Computed values

r²SCAN gives LaIrIn2 (space group #63) a second-order elastic constant C11 of 138 GPa, a second-order elastic constant C12 of 65.5 GPa, a second-order elastic constant C13 of 93.2 GPa, a second-order elastic constant C22 of 130 GPa, a second-order elastic constant C23 of 65.8 GPa and a second-order elastic constant C33 of 104 GPa.
r2SCAN+rVV10 gives Ba8AgBi5 (space group #82) a second-order elastic constant C11 of 55.5 GPa, a second-order elastic constant C12 of 10.9 GPa, a second-order elastic constant C13 of 11.7 GPa, a second-order elastic constant C33 of 54.0 GPa, a second-order elastic constant C44 of 12.4 GPa and a second-order elastic constant C66 of 12.9 GPa.
r²SCAN gives Ca2AuZn3 (space group Cm) a second-order elastic constant C44 of 22.9 GPa, a second-order elastic constant C55 of 22.6 GPa, a second-order elastic constant C66 of 22.4 GPa, a second-order elastic constant C15 of -0.9 GPa, a second-order elastic constant C25 of 11.2 GPa and a second-order elastic constant C35 of -1.3 GPa.
r²SCAN predicts that P2SeO7 (space group #205) has a second-order elastic constant C11 of 155 GPa, a second-order elastic constant C12 of 33.0 GPa and a second-order elastic constant C44 of 11.1 GPa.
r²SCAN gives Au4InP10 (space group R3m) a second-order elastic constant C11 of 157 GPa, a second-order elastic constant C12 of 67.0 GPa, a second-order elastic constant C13 of 48.9 GPa, a second-order elastic constant C33 of 189 GPa, a second-order elastic constant C44 of 37.2 GPa and a second-order elastic constant C14 of 13.0 GPa.
r²SCAN gives K2Y4Cu4Se9 (space group #12) a second-order elastic constant C46 of -0.1 GPa.
r²SCAN predicts that CoNiIr (space group #44) has a second-order elastic constant C44 of 147 GPa, a second-order elastic constant C55 of 41.0 GPa and a second-order elastic constant C66 of 156 GPa.
r²SCAN gives La3ScO6 (space group #36) a second-order elastic constant C44 of 37.8 GPa, a second-order elastic constant C55 of 38.7 GPa and a second-order elastic constant C66 of 37.4 GPa.